Calculations on a (111)-oriented Mg₆Si₂N surface [Fm3̄m, No. 225] (4.9 Å thick layer) with BEEF-vdW (remark: doubtful) yield a D(E) averaged from about 0.2 eV below to about 0.2 eV above EF of 0.390 states/eV per atom.